Simulation summary

Al7LiSi2N10 (space group P21) | G0W0 with the Wannier-Mott model (from r²SCAN) (remark: estimated for the indirect exciton, with the direct one at 6.13 eV, and with the binding by the Wannier-Mott model) | computed optical gap by G0W0 and the Bethe-Salpeter equation 5.96 eV
TiMn2S6 (space group P-3m1) | r²SCAN+rVV10 | density-of-states mass of the electrons 2.76 mₑ | electron mass in the lightest direction 0.51 mₑ | electron mass in the heaviest direction 47.43 mₑ | electrons' distance to the next band at their edge 0.35 eV | density-of-states mass of the holes 2.10 mₑ | hole mass in the lightest direction 0.43 mₑ
NaGeAsTe3 (space group P3m1) | r²SCAN, of the electrons alone, at long wavelengths | birefringence 2.376 | refractive index 5.020
RhHf (space group Pm-3m) | r²SCAN | width of the hyperbolic range of photon energy 0.00 eV | chroma C* 25 | lightness L* 65 | redness a* 24 | yellowness b* 7 | least plasma energy over polarisations 7.09 eV
MgBa2Cl6 (space group P-62m) | r²SCAN+rVV10, for one domain at 0 K | size of the longitudinal piezoelectric coefficient d along c 0.0 pC/N
AlScO3 (space group R3c) | r²SCAN (remark: without LO-TO splitting) | top optical phonon 719 cm⁻¹
TlBiCl2F2 (space group R-3m) | r²SCAN | volume 24 Å³ per atom
CsBrF2 (space group P4/mmm) | r²SCAN | net moment 0.0 μB per atom
Nb5Te4 (space group I4/m) | r²SCAN | mean ε2 of the transitions between bands from 800 to 2500 nm 35.7 | mean absorption of a small sphere in water from 700 to 1350 nm 6.5 μm² per μm³ | mean absorption of a small sphere in water from 400 to 700 nm 15.2 μm² per μm³
CdHSI (space group Pmn21) | HSE06 | computed band gap 2.3 eV
IrPS (space group Pmn21), start: r²SCAN | GW (G0W0@r²SCAN) | computed band gap 1.9 eV
In2Pb4Sn (space group R-3m) | r²SCAN+rVV10 | energy of formation 0.0 eV per atom
CuRbO (space group I4/mmm) | r²SCAN+rVV10 | density 4.30 g/cm³ | energy above competing phases -55 meV/atom | cohesive energy 3.68 eV/atom
Ge5Te4Br2 (space group Cm) | HSE06 | computed band gap 0.8 eV
Hf2Ge2Te5Se (space group P3m1) | r²SCAN+rVV10 | net moment 0.0 μB per atom
Ga4Au2Li (space group R-3m) | a learned potential, quasi-harmonic to first order, on a structure that the potential relaxed and DFT didn't | mean linear thermal expansion at 300 K by a learned potential 19.0 10⁻⁶/K | mean Grüneisen parameter at 300 K by a learned potential 2.05 | thermal pressure coefficient at 300 K by a learned potential 4.81 MPa/K | thermal expansion along a at 300 K by a learned potential 18.6 10⁻⁶/K | thermal expansion along b at 300 K by a learned potential 18.6 10⁻⁶/K | thermal expansion along c at 300 K by a learned potential 19.8 10⁻⁶/K